First-principles data

1. tetragonal francium rubidium niobium telluride (FrRb2NbTe4) (I-42m, tetragonal): r2SCAN electron effective mass m* 0.83 m₀
2. monoclinic strontium calcium magnesium selenide (SrCa4MgSe6) (C2/m, monoclinic): PBEsol (remark: doubtful) electron effective mass m* 0.39 m₀